Computed values

Si3Ge (P-4m2) with Al on 2.08% of the Ge sites (2.5×10²⁰ cm⁻³) (ordered alloy, periodic array of neutral dopants, at the undoped r2SCAN lattice, no spin-orbit coupling) was studied in LAK on r2SCAN geometries (remark: not checked against measurements), where its distance of EF below the VB edge equals 0.151 eV and its Fermi level position below the conduction band minimum equals 1.047 eV. gaseous IrOBr4 (name: tetrabromooxoiridium) was studied in binary-encounter-Bethe (BEB) theory on Hartree-Fock orbitals with an ωB97M-V threshold (remark: not checked against measurements; its ionization threshold is unsure; Hartree-Fock's electronic state may differ from DFT's), where its σ_max (total electron-impact ionization) equals 20.4 Å² and its electron energy at the ionization cross section maximum equals 68 eV. Within GGA-PBEsol, cleavage through a sheet of Zn on Co sites in the (0001) plane of hexagonal Co (space group P6_3/mmc) (1 Zn per 4 primitive in-plane unit cells (planar density 4.78 × 10¹⁴ cm⁻²), electrically neutral cell, fracture plane between layers 1.98 Å apart, Zn inside the crystal before fracture) is found to have a Bader charge on Zn of 0.15 e, a shortest Zn-Co interatomic distance of 2.457 Å, a local magnetic moment on Zn of 0.06 μB and an out-of-plane expansion at the sheet of 0.08 Å. Within HSE06 on r2SCAN+rVV10 geometries, the polar o-phase of ZrO2 (Pca2_1) with Ge substituting 3.12% of the cations and 1.56% of the O sites left vacant without charge compensation (zero pressure, one Zr31GeO63 SQS) (remark: not checked against measurements) is found to have a calculated E_gap (counting any defect levels) of 3.69 eV. Within GGA-PBEsol, perovskite CaZrO3 ((001) film at -2% biaxial strain, space group P21/m) (remark: not checked against measurements) is found to have a calculated E_gap of 4.00 eV. the reaction Rh(cyclo[CCHCHCHCH])(CO)2* → Rh(CO)2* + cyclo[CCHCHCHCH]* on Si-terminated MnP-type RhSi(011) (axes b < a < c) was studied in harmonic transition-state theory on optB88-vdW//rev-vdW-DF2 (remark: the same calculation in rev-vdW-DF2 missed its lab check on barriers), where its log10 of the forward rate constant in s⁻¹ at 200 °C equals 7.0, its log10 of the forward rate constant in s⁻¹ at 300 °C equals 8.1, its log10 of the forward rate constant in s⁻¹ at 400 °C equals 8.8 and its log10 of the backward rate constant in site⁻¹ s⁻¹ at 300 °C and unit coverages equals 4.0. A Zn atom (bonded to 4 O; 2.11 Å from the defect) at an O vacancy (charge 0; the missing O was bonded to 2 Ga and 2 Zn; nearest metals Ga at 1.4 Å, Ga at 1.6 Å, Zn at 2.1 Å, Zn at 2.6 Å and Ga at 3.4 Å) in a-GaZnO (Ga:Zn = 2:1) was studied in r²SCAN (remark: such values missed their lab check; a learned potential made the glass), where its QCC C_Q for Zn-67 equals -25.9 MHz and its ηQ equals 0.87. Within rev-vdW-DF2, Me-amd adsorbed on Ru/Si-terminated CsCl-type RuSi(110) (Me-amd: N,N'-dimethylacetamidinate) is found to have a shortest interfacial N–Ru bond, adsorbate N to surface Ru of 2.11 Å, a longest C-N bond length in the adsorbate of 1.47 Å and a d_C–C of the adsorbed species of 1.52 Å.